Simulation summary

We ran transition-state theory on ωB97M-V//r2SCAN+rVV10 on trimethylgallium adsorbed on a full inhibitor layer of (dimethylamino)trimethylsilane (bound by SiMe3(NMe2) + H* → SiC3H9* + C2H7N; 2.5 per nm²) on amorphous HfO2 with 6.7 OH/nm² (1.19 nm² cell) (remark: not checked against measurements; one patch of a glass that a learned potential made; with estimated vibrations) and found that its log10 of the first-order rate constant for molecular desorption in s⁻¹ at 150 °C is 10.1 and its log10 of the first-order rate constant for molecular desorption in s⁻¹ at 250 °C is 12.1.

When the reaction [C6H6N]* + WOCl4 → Cl* + [C6H6N]WOCl3 at a full inhibitor layer of aniline (bound by aniline → C6H6N* + ½ H2; 4.5 per nm²) on TiN(100) (clean surface) (1.78 nm² cell) is calculated with optB88-vdW//r2SCAN+rVV10 (remark: not checked against measurements; in the adsorbed product the ligand only bridges to the surface; other bonds change too), the ΔEr for forming the adsorbed products from the non-interacting reactants is -0.35 eV.

We ran transition-state theory on r2SCAN+rVV10 on the reaction Ru(tmm)(CO)3 → Ru(tmm)(CO)2* + CO* (Ru(tmm)(CO)3 = tricarbonyl(trimethylenemethane)ruthenium) at a full inhibitor layer of methanethiol (bound by MeSH → CH3S* + ½ H2; 6.1 per nm²), less one molecule per cell, on bare Cu(111) (1.48 nm² cell, gas at 10 Pa) (remark: not checked against measurements; a spectator ligand has slipped on or left its metal; an unconfirmed saddle; the inhibitors move aside, over an unknown barrier; the top may be a constrained point on the way into the layer; with estimated vibrations) and found that its log₁₀ of the Arrhenius prefactor for the surface reaction starting from the adsorbed state, in s⁻¹, at 250 °C is 12.6 and its log10 of the first-order rate constant for reaction of the adsorbed species, in s⁻¹, at 250 °C is -2.9.

When the reaction O-[C6H12BO2]* + MoO2Cl2 → O-MoO2Cl* + [C6H12BO2]Cl at a full inhibitor layer of pinacolborane (bound by HBpin + H* → BC6H12O2* + H2; 2.7 per nm²) on amorphous Al2O3 with 7.2 OH/nm² (1.11 nm² cell) is calculated with HSE06-D3(BJ)//r2SCAN+rVV10 (remark: not checked against measurements; one patch of a glass that a learned potential made; the slab has a lower form), the ΔEr for forming the adsorbed products from the non-interacting reactants is -0.09 eV and the reaction energy from the separated reactants to the separated products is 0.33 eV.